Computed values

IrAl intermetallic in #221 (stoichiometric compound) was studied in PBEsol + transition-state theory with r²SCAN vibrations (remark: the same calculation in r2SCAN missed its lab check on diffusion in compounds; pairs of vacancies form at almost no cost in this crystal; a lower path may exist), where its Arrhenius activation energy of the Ir net-transport diffusion coefficient (not the tracer one) at 300 °C equals 3.34 eV, its log10 D_Ir (cm²/s) at 100 °C, net transport, not tracer equals -48.0, its log10 D_Ir (cm²/s) at 300 °C, net transport, not tracer equals -32.3, its log10 D_Ir (cm²/s) at 400 °C, net transport, not tracer equals -27.9 and its Arrhenius prefactor of the net-transport (non-tracer) diffusivity of Ir equals 0.001 cm²/s.